{"formula": "Ca2Ni4ZnGe3", "sg": "#115", "xc": "r2SCAN", "intensity reflection coefficient at 450 nm [%]": 50, "intensity reflection coefficient at 550 nm [%]": 55, "intensity reflection coefficient at 633 nm [%]": 63, "intensity reflection coefficient at 650 nm [%]": 63}
{"formula": "Ag2SbTe3", "sg": "#71", "xc": "r2SCAN+rVV10", "intensity reflection coefficient at 450 nm [%]": 64, "intensity reflection coefficient at 550 nm [%]": 60, "intensity reflection coefficient at 633 nm [%]": 58, "intensity reflection coefficient at 650 nm [%]": 58}
{"formula": "La2Pt4CuAs3", "sg": "#115", "xc": "r2SCAN", "intensity reflection coefficient at 450 nm [%]": 46, "intensity reflection coefficient at 550 nm [%]": 45, "intensity reflection coefficient at 633 nm [%]": 47, "intensity reflection coefficient at 650 nm [%]": 47}
{"formula": "Sc4CuAg3", "sg": "#123", "xc": "r2SCAN", "intensity reflection coefficient at 450 nm [%]": 36, "intensity reflection coefficient at 550 nm [%]": 33, "intensity reflection coefficient at 633 nm [%]": 45, "intensity reflection coefficient at 650 nm [%]": 47}
{"formula": "hexagonal close-packed Tm", "xc": "r2SCAN", "intensity reflection coefficient at 450 nm [%]": 53, "intensity reflection coefficient at 550 nm [%]": 54, "intensity reflection coefficient at 633 nm [%]": 50, "intensity reflection coefficient at 650 nm [%]": 50}
{"formula": "In2BiTe", "sg": "#63", "xc": "r2SCAN+rVV10", "intensity reflection coefficient at 450 nm [%]": 53, "intensity reflection coefficient at 550 nm [%]": 59, "intensity reflection coefficient at 633 nm [%]": 56, "intensity reflection coefficient at 650 nm [%]": 56}
{"formula": "MgTiB4", "sg": "#191", "xc": "r2SCAN", "intensity reflection coefficient at 450 nm [%]": 38, "intensity reflection coefficient at 550 nm [%]": 42, "intensity reflection coefficient at 633 nm [%]": 41, "intensity reflection coefficient at 650 nm [%]": 41}
{"formula": "Au6ZnGa", "sg": "#2", "xc": "r2SCAN", "intensity reflection coefficient at 450 nm [%]": 73, "intensity reflection coefficient at 550 nm [%]": 79, "intensity reflection coefficient at 633 nm [%]": 80, "intensity reflection coefficient at 650 nm [%]": 80}